We ran r2SCAN+rVV10 on a superlattice of alternating (110) layers of perovskite SrTiO3 and SrHfO3 (1/3 cation-layer stacking, stress-free) (remark: not checked against measurements) and found that its relative energy ΔE referenced to 0.25 perovskite SrTiO3 and 0.75 perovskite SrHfO3 is 50.8 meV per formula unit.